compound  space group  method  remark  ΔE_f [eV/atom]
ordered PbS0.75Te0.25  Cmmm  optB88-vdW  doubtful: it includes the strain energy of another functional's geometry  -0.6
CdPbSSe  R3m  PBEsol  -  -0.5
Cd2BeSTe2  P6_3mc  PBEsol  -  -0.4
CuPdTiHf  P4mm  MS2  doubtful: it includes the strain energy of another functional's geometry  -0.4
CuAuF6  R-3  LAK  doubtful: it includes the strain energy of another functional's geometry  -1.5
MgHfCu2Ga2  P-3m1  r²SCAN  -  -0.3
AgSbTe  C2/c  PBEsol  -  0.0
VMoGe4  Cmmm  OFR2  -  -0.1
Cu2BaSe2  I4/mmm  r²SCAN  -  -1.0
AuBa2N  R3m  HSE06  doubtful: it includes the strain energy of another functional's geometry  -0.5
HfZrTi2N4  Cmmm  HSE06  doubtful: it includes the strain energy of another functional's geometry  -1.8
GaNiCu3Zr  R3m  PBEsol  -  -0.3